First-principles data

Compound; Symmetry; Case; Method; Peak n-type ZT at 600 K with the calculated lattice thermal conductivity
Sr2Ge; Fm-3m; temperature: 600; derived from AMSET without the carriers' screening of phonons (r2SCAN's bands fitted to HSE06's, with spin-orbit coupling), and from the phonons' Boltzmann equation (r2SCAN); 0.34